According to Stillinger-Weber (force field), Cd₃Hg₄Se₂Te₅ (space group R3m, rhombohedral) has a wavenumber of the lowest-lying optical phonon at the Brillouin zone centre (negative if imaginary) of 18.83 cm⁻¹.
According to rVV10, rhombohedral graphite (carbon) (space group R3̄m, rhombohedral) ([112̄0] axis strained by +2%, remaining dimensions unchanged) has a wavenumber of the lowest-lying optical phonon at the Brillouin zone centre (negative if imaginary) of 859.2 cm⁻¹.
According to PBEsol, In₂B₂AsSb₃ (space group Pmm2, orthorhombic) has a wavenumber of the lowest-lying optical phonon at the Brillouin zone centre (negative if imaginary) of 31.95 cm⁻¹.
At the PBE0 level, GaZn₂NO₂ (space group Cmc2₁, orthorhombic) shows a wavenumber of the lowest-lying optical phonon at the Brillouin zone centre (negative if imaginary) of 111.1 cm⁻¹.
At the optB88-vdW level, BaSr3O4 (space group Pm-3m) (+1% biaxial strain in the (001) plane) shows a wavenumber of the lowest-lying optical phonon at the Brillouin zone centre (negative if imaginary) of 83.90 cm⁻¹.
According to PBEsol, the Mg-Zr-Li compound Mg₂Zr₂Li (space group I4/mmm, tetragonal) has a wavenumber of the lowest-lying optical phonon at the Brillouin zone centre (negative if imaginary) of 79.72 cm⁻¹.
At the MACE-MPA-0 (machine-learned potential) level, BaCo2F6 (space group P-31m) (+1.6% uniaxial strain along [11-20]) shows a wavenumber of the lowest-lying optical phonon at the Brillouin zone centre (negative if imaginary) of 80.74 cm⁻¹.
According to HSEsol, ordered Cs₀.₅Rb₁.₅S (space group P4̄m2, tetragonal) has a wavenumber of the lowest-lying optical phonon at the Brillouin zone centre (negative if imaginary) of 45.01 cm⁻¹.